Calculated properties

Q: What does transition-state theory on r2SCAN+rVV10 (no better than guessing on published processes) give for the initial uptake of tetrakis(ethylmethylamido)hafnium with no inhibitor on bare Cu(111) versus AlN(0001), with NH2 on three in four of the top Al atoms and NH3 on the rest (precursor at 10 Pa) (remark: this method missed its lab check on sticking probabilities; first steps on ideal surfaces, not a film's selectivity; this approach missed its lab check on selectivity; uptake on Cu(111) may be too high)?
A: The log10 of the uptake rate on Cu(111) over that on AlN (150 °C) is 8.9, the log10 of the uptake rate on Cu(111) over that on AlN (250 °C) is 8.9 and the log10 of the uptake rate on Cu(111) over that on AlN (350 °C) is 8.8.

Q: What does r2SCAN+rVV10 give for a Si dangling bond back-bonded to two O atoms and one Si atom near the SiO2/Si0.75Ge0.25(110) interface (Si0.75Ge0.25 strained to Si) (1.4 Å into the amorphous SiO2 from interface 1, total charge 0, reaction: Si-H + H′2 → Si-H′ + HH′) (remark: one path at one site in one model; the same calculation in HSE06 missed its lab check)?
A: The energy of the initial state relative to the neutral passivated site alone and H2 in the gas is 0.37 eV, the energy of the transition state relative to the neutral passivated site alone and H2 in the gas is 2.30 eV and the energy of the final state relative to the neutral passivated site alone and H2 in the gas is -0.06 eV.